Computed values

## [Sb(H<sub>2</sub>PO<sub>4</sub>)<sub>2</sub>(OH)(H<sub>2</sub>O)] in water, seesaw, singlet, ligand bound by 2 phosphoryl O, protonated at phosphoryl O ×4; ligand, in any protonation state: phosphate
ωB97M-V/SMD//B3LYP-D4 with no outer waters results
lowest Wiberg bond order from Sb to the ligand's phosphoryl O: 0.51
highest Wiberg bond order from Sb to the ligand's phosphoryl O: 0.55
Wiberg bond order from Sb to hydroxide: 0.70
Wiberg bond order from Sb to water: 0.21